Calculations on Sr2TiSnO6 [I4/m] (at a pressure of 2 GPa) with DFT-PBE (remark: without LO-TO splitting) yield a highest zone-center phonon of 767 cm⁻¹. Calculations on MgC6 [P6/mmm] with DFT (LDA) (remark: doubtful: it includes the strain energy of another functional's geometry) yield a formation energy of 0.32 eV per atom.